CuCoTi<sub>2</sub> (space group I4/mmm) was studied in DFT (LDA), where its density of electronic states g(E) within roughly 0.2 eV on either side of the Fermi level equals 1.217 states/eV per atom and its maximum atom-resolved spin moment equals 0.000 μ_B.
Within DFT-PBEsol, Co<sub>7</sub>Ti (space group P-6m2) (remark: doubtful) is found to have a density of electronic states g(E) within roughly 0.2 eV on either side of the Fermi level of 1.095 states/eV per atom, a spin polarization P close to the Fermi level of -53.59 %, a Voigt–Reuss–Hill shear modulus of 95.68 GPa, an E<sub>VRH</sub> of 252.0 GPa, an elastic stiffness constant C<sub>11</sub> of 357.0 GPa and an elastic stiffness constant C<sub>12</sub> of 196.2 GPa.
Pt7Pd (space group Fm-3m) (at 12 GPa) was studied in WC, where its density of electronic states g(E) within roughly 0.2 eV on either side of the Fermi level equals 1.761 states/eV per atom.
Within DFT-r2SCAN, tetragonal Mo2B (space group I4/mcm) is found to have a density of electronic states g(E) within roughly 0.2 eV on either side of the Fermi level of 0.655 states/eV per atom.
Pt<sub>2</sub>RhRu<sub>5</sub> (space group P3m1) was studied in DFT-r2SCAN, where its density of electronic states g(E) within roughly 0.2 eV on either side of the Fermi level equals 0.980 states/eV per atom.
Ga<sub>3</sub>IrNb<sub>2</sub> (space group R-3m) was studied in DFT-PBEsol, where its density of electronic states g(E) within roughly 0.2 eV on either side of the Fermi level equals 0.570 states/eV per atom.
ZnNiMn<sub>2</sub>C (space group P4/mmm) was studied in SCAN, where its density of electronic states g(E) within roughly 0.2 eV on either side of the Fermi level equals 0.523 states/eV per atom, its spin polarization P close to the Fermi level equals -34.60 % and its maximum atom-resolved spin moment equals 3.382 μ_B.
Within DFT-PBEsol, body-centered cubic tantalum is found to have a density of electronic states g(E) within roughly 0.2 eV on either side of the Fermi level of 1.331 states/eV per atom and an average Fermi velocity of 6.062 10⁵ m/s.
Within DFT-HSE06, NbAu7 (space group Fm-3m) (remark: doubtful: a missing or small moment may come from starting with too little spin, or none) is found to have a density of electronic states g(E) within roughly 0.2 eV on either side of the Fermi level of 0.823 states/eV per atom.
Within rMS-RPBEl, Zn<sub>3</sub>NiGd<sub>2</sub> (space group Pmm2) is found to have a density of electronic states g(E) within roughly 0.2 eV on either side of the Fermi level of 0.714 states/eV per atom, a spin polarization P close to the Fermi level of 12.31 % and a maximum atom-resolved spin moment of 6.972 μ_B.
Within rev-vdW-DF2, PdPt<sub>2</sub>Se<sub>6</sub> (space group P-31m) (+1.5% shear strain between [11-20] and [1-100]) is found to have a density of electronic states g(E) within roughly 0.2 eV on either side of the Fermi level of 0.272 states/eV per atom, a ΔE vs. the undeformed cell of 0.749 meV atom⁻¹ and a shear stress component of 0.771 GPa.
Within DFT-r2SCAN, AlCo<sub>3</sub>Ti<sub>2</sub> (space group R-3m) is found to have a density of electronic states g(E) within roughly 0.2 eV on either side of the Fermi level of 0.855 states/eV per atom, a Voigt–Reuss–Hill shear modulus of 105.8 GPa, an E<sub>VRH</sub> of 269.6 GPa, an elastic stiffness constant C<sub>11</sub> of 370.7 GPa, an elastic stiffness constant C<sub>12</sub> of 107.3 GPa and an elastic stiffness constant C<sub>13</sub> of 123.7 GPa.
VMoS<sub>3</sub>Se (space group Pm) was studied in r2SCAN+rVV10, where its density of electronic states g(E) within roughly 0.2 eV on either side of the Fermi level equals 0.470 states/eV per atom, its Voigt–Reuss–Hill shear modulus equals 31.55 GPa, its E<sub>VRH</sub> equals 78.92 GPa and its ν<sub>H</sub> equals 0.251.
Pb<sub>4</sub>Ge<sub>3</sub>Sn (space group Cmm2) (+3% biaxial strain in the (100) plane, other dimensions held) was studied in AM05, where its density of electronic states g(E) within roughly 0.2 eV on either side of the Fermi level equals 0.302 states/eV per atom.
Al<sub>2</sub>Cr<sub>3</sub>MoC<sub>2</sub> (space group P3m1) was studied in DFT-PBEsol, where its density of electronic states g(E) within roughly 0.2 eV on either side of the Fermi level equals 0.755 states/eV per atom, its Voigt–Reuss–Hill shear modulus equals 139.7 GPa, its E<sub>VRH</sub> equals 341.0 GPa, its elastic stiffness constant C<sub>11</sub> equals 384.6 GPa, its elastic stiffness constant C<sub>12</sub> equals 95.12 GPa and its elastic stiffness constant C<sub>13</sub> equals 123.8 GPa.
In2Ga2Sb3As (space group R3m) was studied in DFT-HSE06, where its density of electronic states g(E) within roughly 0.2 eV on either side of the Fermi level equals 0.038 states/eV per atom.
Within DFT-PBEsol, Nb2Ni2Zn3 (space group C2/m) is found to have a density of electronic states g(E) within roughly 0.2 eV on either side of the Fermi level of 0.650 states/eV per atom.
PbInHg (space group C2/m) was studied in DFT-HSE06, where its density of electronic states g(E) within roughly 0.2 eV on either side of the Fermi level equals 0.373 states/eV per atom.
Within HSE06+D3(BJ), Zr<sub>2</sub>HfSTe<sub>5</sub> (space group Cm) (+1% biaxial strain in the (001) plane, other dimensions held) is found to have a density of electronic states g(E) within roughly 0.2 eV on either side of the Fermi level of 0.084 states/eV per atom.
Pd<sub>3</sub>TiSiGe (space group P-6m2) was studied in mBEEF, where its density of electronic states g(E) within roughly 0.2 eV on either side of the Fermi level equals 0.578 states/eV per atom.
Within DFT-r2SCAN, Ag4InSnSb2 (space group P-4m2) is found to have a density of electronic states g(E) within roughly 0.2 eV on either side of the Fermi level of 0.322 states/eV per atom.
Within DFT-HSE06, GaIn<sub>2</sub>Mg<sub>3</sub>Ba<sub>3</sub> (space group P-62m) (+3% biaxial strain in the (11-20) plane) is found to have a density of electronic states g(E) within roughly 0.2 eV on either side of the Fermi level of 0.762 states/eV per atom and a mean in-plane stress σ<sub>∥</sub> (positive = tensile) of 1.199 GPa.
Within DFT-r2SCAN, RhNiCo<sub>2</sub>W<sub>2</sub> (space group C2) is found to have a density of electronic states g(E) within roughly 0.2 eV on either side of the Fermi level of 0.951 states/eV per atom.
Within DFT-PBEsol, CrV<sub>6</sub>Ge (space group Pm-3) is found to have a density of electronic states g(E) within roughly 0.2 eV on either side of the Fermi level of 0.829 states/eV per atom.